Computed values

[B3LYP-D4/C-PCM] second intermediate of In-N bond breaking in the aqueous etching of InN by H₃PO₄ (modeled with the In(OH)₂(H₂O)-NH₂ cluster), 3 further explicit waters, etchant at 1 mol/L, a path on which the metal first binds the new group; at this point: with the bond whole and a new group other than water on the metal: In-N distance (bond to the leaving group) = 2.239 Å